Calculated properties

formula, space group, system, theory, remark, result
N on O's site in amorphous Ga-Zn oxide (Ga:Zn = 2:1), -, "at an O site originally bonded to Ga at 1.82 Å, Ga at 1.84 Å, Zn at 1.95 Å, Fermi level at the conduction band minimum, against ½N2 and ½O2", HSE06, "a learned potential made the glass; not checked against measurements, and a related check on crystals missed; a single hole may be bound too weakly; one site in one model", "E_form, charge state 0 4.60 eV"
Si-I, -, "vacancy–In defect pair (V_Si–In_Si), charge -2, spin 1/2, about C2h symmetry", DD-PBE0 on HSE06 geometries, -, integrated spin density summed over all In sites 0.00 electrons; integrated spin density summed over all Si sites 1.00 electrons
"InAs:S (F-43m, [S] = 1.1×10²¹ cm⁻³, 6.25% of the As sublattice)", -, "periodic array of neutral dopants, at the undoped r2SCAN+rVV10 lattice, no spin-orbit coupling", HSE06 on r²SCAN geometries, this method missed its lab check, optical bandgap increase with EF raised rigidly in the undoped host bands to give the same electron count 1.615 eV; rigid-band electron optical effective mass of the undoped host at equal carrier density 0.248 m0; unscreened free-carrier plasma energy from rigid filling of the undoped host's conduction bands to the same electron concentration 2.48 eV
solid Hf(C12H26N2O2)(OiPr)2 (C12H26N2O2 has SMILES CN(CCN(C)CC(C)(C)[O-])CC(C)(C)[O-]), -, "molecular crystal, space group P-1, 2 formula units per primitive cell, hypothetical packing copied from the Ti analogue", rev-vdW-DF2, this method missed its lab check on differences between like compounds; this functional's sublimation energies depend on the pseudopotentials, static-lattice sublimation energy 123.9 kJ/mol; estimated sublimation enthalpy ΔH_sub at 298 K (static ΔE_sub − 2RT) 118.9 kJ/mol; ΔE (crystal → unrelaxed gas-phase molecules) 129.4 kJ/mol; molecular relaxation energy (gas-phase minimum minus isolated molecule at its crystal geometry) -5.5 kJ/mol
splitting of surface-bound CCHCHC into 2 surface-bound CHC fragments on silicon-terminated NbSi2(10-12), -, -, harmonic transition-state theory on RPBE//rev-vdW-DF2, -, log10 of the rate constant of the forward reaction in s⁻¹ at 200 °C -3.0; log10 of the rate constant of the forward reaction in s⁻¹ at 300 °C -0.1; log10 of the rate constant of the forward reaction in s⁻¹ at 400 °C 1.9; log10 of the backward rate constant in site⁻¹ s⁻¹ at 300 °C and unit coverages -1.6
aqueous cleavage of the Sn-O bond of Sn(CH3)(OH)2-OSn(OH)2CH3 (a cluster model of a tin-oxo resist) by HF2⁻, -, "3 further explicit waters, etchant at 1 mol/L, an alternative to the lowest path found, a path on which the metal first binds the new group", ωB97M-V/C-PCM//B3LYP-D4, "this method missed its lab check; the metal has fewer neighbors than in many solids, so may react far more easily than its film; the metal may hold too few waters; ωB97M-V's barriers on metals are below measured ones; forms with a further bridge, which can be much lower, were left out", "overall free-energy barrier ΔG‡ (25 °C, largest climb from the reactants or any earlier minimum) 38.6 kJ/mol"
gaseous SiCpF3, -, name: (cyclopentadienyl)trifluorosilane, PBE0-D3(BJ)//ωB97X-D3(BJ), not checked against measurements; the ion is at best metastable, adiabatic EA -0.17 eV; vertical photodetachment energy of the anion 2.16 eV
"aqueous cleavage of the In-O bond of In(OH)2(H2O)-OGa(OH)2(H2O) (a cluster model of an oxide of In, Ga, Zn or Sn, such as IGZO or ITO) by oxalic acid", -, "3 further explicit waters, etchant at 1 mol/L, a path on which the metal first binds the new group", ωB97M-V/SMD//B3LYP-D4, "this method missed its lab check; includes the metal's uptake of water; the metal may hold too few waters; forms with a further bridge, which can be much lower, were left out", "electronic energy of the reactant complex relative to the isolated reactants -81.9 kJ/mol; electronic energy of TS1 (In–O bond formation) relative to the isolated reactants -67.3 kJ/mol; Eel(INT1, bond intact, new non-water group on the metal) − Eel(separated reactants) -125.0 kJ/mol; electronic energy of the second reaction intermediate referenced to the free reactants (before bond cleavage, metal bearing a new non-water ligand) -174.3 kJ/mol; E_elec(TS3, In–O cleavage) − ΣE_elec(isolated reactants) -110.2 kJ/mol; ΔE_elec of the product complex vs. separated reactants -129.4 kJ/mol"
ZrAl, Cmcm, Zr vacancy, RPBE + transition-state theory with r²SCAN vibrations, the same calculation in r2SCAN missed its lab check on diffusion in compounds; its lowest form is Al vacancy plus Al on Zr's site, base-10 logarithm of the a-axis defect diffusivity in cm²/s at 300 °C -16.0
an isolated pair of neutral Rb and Sn atoms, -, "lowest electronic state found, relative to the separate atoms", scalar-relativistic MP2, not checked against measurements, pair potential V(r) at r = 2.6 Å -0.110 eV; pair potential V(r) at r = 2.8 Å -0.844 eV
transition state of the gas-phase silylation SiHCl3 + SiHCl3 → SiHCl2SiCl3 + HCl, -, singlet path, ωB97X-D3(BJ), -, magnitude of the imaginary vibrational frequency 1036 1/cm; additional inter-reactant Si–H bond distance 1.70 Å; Mayer bond order of the additional Si–H bond between the two reactants 0.28; additional inter-reactant Cl–Si bond distance 3.39 Å; Mayer bond order of the additional Cl–Si bond between the two reactants 0.13; total Hirshfeld charge of the reactant 1 fragment -0.12 e
"monoclinic (P21/c) HfO2 with Al on 6.25% of the cation sites, Si on 3.12% of the cation sites and compensating vacancies on 1.56% of the O sites", -, "stress-free, one quasi-random Hf29Al2SiO63 cell", r²SCAN+rVV10, -, average Bader charge per Al atom 2.59 e; average Bader charge per Hf atom 2.72 e; average Bader charge per Si atom 3.29 e; average Bader charge per O atom -1.39 e
gas-phase reaction TaCl4(NH2) → TaCl3(NH2) + Cl, -, -, PBE0-D3(BJ), -, initial-state Ta-Cl bond length for the ligand that is lost 2.319 Å; Wiberg-Mayer bond order to the leaving group (total) 0.93; inverse compliance constant of the breaking bond 218 N/m; total Bader charge of the departing ligand in the reactant complex -0.57 e; De to unrelaxed fragments 459 kJ/mol
the reaction Mo(PhEt)* → Mo* + PhEt* on Mo(111), -, PhEt: ethylbenzene, harmonic transition-state theory on optB88-vdW//rev-vdW-DF2, "the same calculation in rev-vdW-DF2 missed its lab check on barriers; no saddle, as the path falls straight to the products", log10 of the rate constant of the forward reaction in s⁻¹ at 200 °C 5.4; log10 of the rate constant of the forward reaction in s⁻¹ at 300 °C 6.5; log10 of the rate constant of the forward reaction in s⁻¹ at 400 °C 7.3; log10 of the backward rate constant in site⁻¹ s⁻¹ at 300 °C and unit coverages 11.2
gas-phase reaction GeEt3 → GeEt2 + Et, -, -, CCSD(T)//PBE0-D3(BJ), -, bond dissociation enthalpy (BDE) at 298 K 190.2 kJ/mol
rocksalt TiN, -, "vacancy–Ta defect pair (V_Ti–Ta_Ti), in the lowest form on its migration path", RPBE, not checked against measurements, trace of the relaxation volume tensor -0.6 Å3
"OH-terminated α-cristobalite SiO2(101), 4.9 single SiOH/nm²", -, "reaction O-SiH2I* + OH → O-SiH2(OH)* + I (ligand's substitution by a radical; following O-H* + SiH2I2 → O-SiH2I* + HI; the grafted Si is bonded to one O of the surface), 1.63 nm² cell", HSE06-D3(BJ)//r²SCAN+rVV10 with a ωB97M-V cluster correction, not checked against measurements, "reaction energy with both reactants and products at infinite separation -2.21 eV; pre-desorption reaction energy, from separated reactants to adsorbed products -2.45 eV; product desorption energy 0.24 eV"
gaseous RuOBr4⁻, -, "doublet, anion of: tetrabromooxoruthenium", ωB97X-D3(BJ), -, ZPE 0.190 eV; minimum harmonic frequency ω_min 47 1/cm; maximum harmonic wavenumber ν̃_max 1069 1/cm
RhSi, P21/c, "r2SCAN structure, axes a < b < c", LAK + Boltzmann transport with a constant mean free path, not checked against measurements, "orbital MR (B ⊥ I, Bλ = 100 T nm, three-axis average) 1.0 %; orbital MR (B ⊥ I, Bλ = 1000 T nm, three-axis average) 71 %; orbital Δρ∥/ρ0 averaged over three axes at Bℓ = 100 T·nm 0.11 %; orbital Δρ∥/ρ0 averaged over three axes at Bℓ = 1000 T·nm 2.5 %"
otherwise H-passivated Si(001)-2×1 surface, -, "reaction SiH4(g) → SiH3* + H* (dissociative adsorption) at the two atoms of one dimer (bare Ge and bare Ge), 2.36 nm² cell", r²SCAN+rVV10, not checked against measurements, "adsorption energy prior to reaction, negative for binding -0.31 eV; overall reaction energy, from the separated reactants to the product -1.83 eV"
reaction Al(CH3CH(CH2)CH3)(EtCp)* → Al(EtCp)* + CH3CH(CH2)CH3* on Al/Ni-terminated NiAl(110), -, -, r²SCAN+rVV10//rev-vdW-DF2, this method puts whole depositions too far uphill, reaction energy for separately adsorbed reactants and products -0.28 eV
a-InGaZnO4 (6.9 OH/nm²), -, "intact adsorbed RuO4, coverage 0.86 per nm²", r²SCAN on r²SCAN+rVV10 geometries, "one small patch, and a learned potential made the glass; the surface is metastable, as it has a lower form", vacuum-level shift upon adsorption (vs. the adsorbate-free surface) 0.02 eV
monoclinic ZrO2, P21/c, "Cd on Zr's site, charge 0, atom: Cd with 6 O at 2.15 to 2.43 Å, part of the defect", r²SCAN ΔSCF, "such values missed their lab check, which had only other elements", "Cd 3d core-level binding energy shift relative to substitutional Cd on the Zr site in charge state -2 0.60 eV; initial-state term of ΔEB(Cd 3d) (reference: Cd on the Zr site, defect charge -2) 0.67 eV; final-state contribution to the Cd 3d core-level shift relative to Cd on the Zr site in charge state -2 -0.07 eV"
gaseous OsI, -, name: osmium monoiodide, binary-encounter-Bethe (BEB) theory on Hartree-Fock orbitals with an ωB97M-V threshold, not checked against measurements; its ionization threshold is unsure; Hartree-Fock's electronic state may differ from DFT's, peak electron-impact total ionization cross section (TICS) 11.9 Å²; electron energy E_max at peak ionization cross section 57 eV
bimolecular gas-phase abstraction step SiH3 + GeCl2 → SiH3Cl + GeCl, -, -, PBE0-D3(BJ)//ωB97X-D3(BJ), the same calculation in ωB97M-V missed its lab check on activation energies; the saddle lies below the separated products, doublet TS enthalpy relative to isolated reactants (T = 298 K) -49.2 kJ/mol
[GeCl3(OH)3]²⁻ anion in water, -, "octahedral, singlet", ωB97M-V/SMD//B3LYP-D4 with no outer waters, -, Ge-Cl bond order (Wiberg) 0.52; WBI(Ge–OH) 0.62
pair of neutral O and Re atoms in vacuum, -, "lowest electronic state found, head-on collision, by centre-of-mass energy", scalar-relativistic CCSD(T), "not checked against measurements; lacks spin-orbit coupling, which matters here", turning-point distance for a collision energy of 1 eV 1.319 Å; turning-point distance for a collision energy of 3 eV 1.283 Å; turning-point distance for a collision energy of 10 eV 1.197 Å; turning-point distance for a collision energy of 30 eV 1.061 Å; turning-point distance for a collision energy of 100 eV 0.864 Å
bare α-Al2O3(0001), -, "C atom (in C2H7Si; bonded to 3 H and Si; one of 2 alike) of reacted SiHMe3 (split into C2H7Si (on Al and O) and CH3 (on Al)), coverage 0.73 per nm²", r²SCAN ΔSCF on r²SCAN+rVV10 geometries, not checked against measurements; other products may be lower, core-level C 1s binding-energy shift (relative to C bonded to 3 H and Si in gaseous SiHMe3) -0.58 eV; initial-state part of the C 1s shift (relative to C bonded to 3 H and Si in gaseous SiHMe3) 0.42 eV; final-state (screening) part of the C 1s shift (relative to C bonded to 3 H and Si in gaseous SiHMe3) -1.00 eV
"P21/c HfO2 with 3.12% of the cations replaced by Ca, charge-balanced by O vacancies at 1.56% site concentration", -, "clamped to the polar phase's (001) plane at +3% biaxial strain, in its own lowest orientation, one quasi-random Hf31CaO63 cell", HSE06 on r²SCAN+rVV10 geometries, not checked against measurements, calculated bandgap energy (counting any defect levels) 5.46 eV
"bare Ge(100), with buckled dimers (p(2×2))", -, "C atom (bonded to 3 H and C; one of 2 alike) of intact adsorbed iPrOH, coverage 0.78 per nm²", PBEsol ΔSCF on r²SCAN+rVV10 geometries, -, "C 1s core ionization energy (relative to the vacuum level of the surface with no adsorbate, calibrated using one experimental peak) 289.74 eV"
P in place of one Al atom in the top plane of the Al-terminated Al3Ti(110) surface, -, -, r²SCAN+rVV10 on rescaled rev-vdW-DF2 geometries, the same calculation in rev-vdW-DF2 missed its lab check on pure metals, "substitution energy of P for Al (P referenced to gas-phase PH3 minus 3/2 H2, Al to solid Al) -1.15 eV; impurity segregation energy, E(this site) − E(same site type 5.4 Å deep) -0.73 eV"
glassy Ga2O3, -, "O atom (bonded to 3 Ga; 3.95 Å from the defect) at interstitial H (charge -1; as a hydroxyl; nearest metals Ga at 2.5 Å, Ga at 2.6 Å, Ga at 2.6 Å, Ga at 2.7 Å and Ga at 3.0 Å)", LAK on r²SCAN geometries, "such values missed their lab check; a learned potential made the glass; metals trap two of the electrons, and in HSE06 such forms are almost never as stable as charge +1", ¹⁷O quadrupole coupling C_Q (eQV_zz/h) 5.12 MHz